First-principles data

single H adatom on the Ru(0001) surface by transition-state theory on RPBE with r2SCAN+rVV10's prefactor (remark: the same calculation in r2SCAN+rVV10 missed its lab check on barriers; only a scale, as the barrier is under 3 kT) -> adatom hop rate per path along the easy diffusion direction at 250 °C 8.5e+11 s⁻¹, adatom hop rate per path along the easy diffusion direction at 400 °C 1.7e+12 s⁻¹
(-111) face of β-ZrF4, reaction Zr* + 4 F* + 3 Al(CH3)3(g) → Zr vacancy + ZrF(CH3)3(g) + 3 AlF(CH3)2(g) at a top Zr atom (originally bonded to 6 F), surface unit cell of 1.80 nm² by r2SCAN+rVV10 (remark: this method missed its lab check on which materials etch) -> overall reaction energy per removed atom 3.67 eV